Calculated properties

compound	space group	functional	remark	result
In2MgO6Si	R3	GGA-PBEsol	-	hole effective mass (harmonic mean over directions) 4.079 m₀; isotropic shear modulus μ (Hill approximation) 90.16 GPa; VRH-averaged elastic modulus E 227.2 GPa; elastic tensor component C11 334.0 GPa; elastic tensor component C12 139.4 GPa
As5Cd4P3	P2	r²SCAN	doubtful	hole effective mass (harmonic mean over directions) 0.218 m₀
Ba2CdWO6	I4/m	GGA-PBEsol	doubtful	hole effective mass (harmonic mean over directions) 0.824 m₀
F6Li8S	R-3	r²SCAN	doubtful	hole effective mass (harmonic mean over directions) 6.378 m₀
Cd4MgTe5	I-4m2	TASK	-	hole effective mass (harmonic mean over directions) 0.334 m₀
AsHg4P7	P1	HSE	doubtful	hole effective mass (harmonic mean over directions) 0.454 m₀
potassium metagallate	I-42d	GGA-PBEsol	-	hole effective mass (harmonic mean over directions) 2.026 m₀; isotropic shear modulus μ (Hill approximation) 28.44 GPa; VRH-averaged elastic modulus E 74.62 GPa; elastic tensor component C11 148.5 GPa; elastic tensor component C12 44.18 GPa
MoS3Se3W2	Cm	DFT-LDA	-	hole effective mass (harmonic mean over directions) 0.797 m₀
CaGaAlTe4	P4/nbm	MS1	doubtful	hole effective mass (harmonic mean over directions) 0.295 m₀
PbGe2F6	C2/m	r²SCAN	-	hole effective mass (harmonic mean over directions) 1.424 m₀
HgS3Se3Zn5	P3m1	mBJ	-	hole effective mass (harmonic mean over directions) 0.578 m₀
Li2O4RhY	P2/m	TASK	doubtful	hole effective mass (harmonic mean over directions) 2.724 m₀